DFT results

| crystal | symmetry | case | method | remark | result |
|---|---|---|---|---|---|
| β-Si3N4(0001) with 6.0 OH and 6.0 NH per nm², carrying the product of Mo(CO)6 → Mo(CO)5* + CO | - | reaction Mo(CO)5* + H2 → Mo(CO)5(H2) (which leaves the surface), 1.50 nm² cell, gas at 10 Pa | transition-state theory on HSE06-D3(BJ)//r²SCAN+rVV10 | not checked against measurements; the saddle may be that of another motion; the slab has a lower form | log10 of the net rate per site in s⁻¹ at 150 °C, ignoring competing reactions -2.8; log10 of the net rate per site in s⁻¹ at 250 °C, ignoring competing reactions -1.4; log10 of the net rate per site in s⁻¹ at 350 °C, ignoring competing reactions -0.4; log10 of the net rate per site in s⁻¹ at 450 °C, ignoring competing reactions 0.3 |
| a free-standing (-111) film of 6 cation layers cut from monoclinic (P21/c) HfO2 | - | bare, doped with 2 Dy for Hf and 1 O vacancy per 44 Å² cell, dopants in the outermost cation layer | PBEsol on r²SCAN+rVV10 geometries | not checked against measurements | solution energy (taking up bixbyite Dy2O3 and giving off monoclinic HfO2) -0.352 eV per Dy; change in vacuum-level discontinuity on dopant incorporation (surface near the dopants minus remote surface) -1.05 eV |
| Al7GaN8 | Cm | C dopant on an Al site, an ordered alloy, on the 4b site with 4 N neighbours at a mean 1.89 Å, with the pure elements as reservoirs | HSE06 hybrid DFT | not checked against measurements | defect formation energy at mid-gap 6.79 eV; preferred defect charge q with the electron chemical potential at mid-gap 1 e; E_f(q = +1, EF = E_VBM) 4.18 eV; E_f(q = 0, EF = E_VBM) 7.94 eV; E_f(q = -1, EF = E_VBM) 11.98 eV |
| the gas-phase reaction Al(C2H5)2(acac) → Al(CH3C(O)CHC(CH2)O)(C2H5) + C2H6 | - | acac: acetylacetonate | RPBE//PBE0-D3(BJ) | not checked against measurements | heat of reaction, ΔH, at 298 K 64.6 kJ mol⁻¹ |
| low-density a-InGaZnO4 (ρ = 5.53 g/cm³) | - | O atom (bonded to 2 Ga and 1 Zn at 1.83 to 1.93 Å), defect-free, quenched sample 1 | r2SCAN meta-GGA | such values missed their lab check; a learned potential made the glass | ¹⁷O quadrupolar coupling constant C_Q 5.57 MHz; asymmetry parameter of the nuclear quadrupole interaction 0.69 |
| V_N near the Si3N4/Al0.25Ga0.75N interface on the polar faces of Al0.25Ga0.75N | - | 1.4 Å into the amorphous Si3N4 from interface 2, the N face, (000-1), of Al0.25Ga0.75N against Si3N4, at a site bonded to 3 Si | HSE06 hybrid DFT | one site in one model; not converged with the cell's size; this method missed its lab check | trap energy ET − EV for the +1/-1 transition, with respect to the Al0.25Ga0.75N valence band 2.97 eV; (+1/-1) charge transition level below the CBM of Al0.25Ga0.75N 0.75 eV; +1/-1 CTL referenced to the VBM of amorphous Si3N4 2.42 eV; thermodynamic transition level (+1/-1), energy below the conduction band minimum of amorphous Si3N4 2.02 eV |
| CO2 adsorbed on the Ir(211) surface | - | - | RPBE//rev-vdW-DF2 | the same calculation in rev-vdW-DF2 missed its lab check | ΔE_ads (negative for stable adsorption) -0.07 eV; formation energy w.r.t. H2O(g) + CH4(g) + H2(g) 1.95 eV |
| α-cristobalite SiO2(101) with 4.9 Q³ silanols/nm² | - | N atom (in a molecule with no bond to the surface; bonded to 2 H and C; accepting an H bond from O, donating an H bond to O) of intact adsorbed aniline, coverage 0.61 per nm² | r²SCAN ΔSCF on r²SCAN+rVV10 geometries | not checked against measurements | N 1s BE shift (ref. N bonded to 2 H and C in PhNH2 gas) 0.01 eV; initial-state part of the N 1s shift (relative to N bonded to 2 H and C in gaseous aniline) 0.77 eV; final-state (screening) part of the N 1s shift (relative to N bonded to 2 H and C in gaseous aniline) -0.76 eV |
| dissociative electron attachment to gas-phase Nb(SiH3)Cl4 producing NbCl4⁻ and SiH3 | - | - | B2GP-PLYP-D3(BJ)//ωB97X-D3(BJ) | not checked against measurements | thermodynamic threshold energy at 0 K -0.94 eV |
| gas-phase ion-pair formation e⁻ + BCl2(NEt2) → BCl(NEt2)⁺ + Cl⁻ + e⁻ | - | - | B2GP-PLYP-D3(BJ)//ωB97X-D3(BJ) | not checked against measurements | thermodynamic threshold energy at 0 K 7.67 eV |
| free pair of neutral strontium and platinum atoms | - | lowest electronic state found | scalar-relativistic r²SCAN | - | ΔE from the lowest to the next-lowest electronic configuration found at R = 0.35 Å 0.77 eV; ΔE from the lowest to the next-lowest electronic configuration found at R = 0.4 Å 0.39 eV; ΔE from the lowest to the next-lowest electronic configuration found at R = 0.45 Å 0.26 eV; ΔE from the lowest to the next-lowest electronic configuration found at R = 0.5 Å 0.37 eV; ΔE from the lowest to the next-lowest electronic configuration found at R = 0.6 Å 0.35 eV; ΔE from the lowest to the next-lowest electronic configuration found at R = 0.7 Å 0.40 eV |
| the reaction Ta(CH3O)3(NH)* → Ta(CH3O)3N* + H* on N-terminated ε-TaN(10-11) | - | - | RPBE//rev-vdW-DF2 | - | activation energy from the adsorbed reactant 0.76 eV |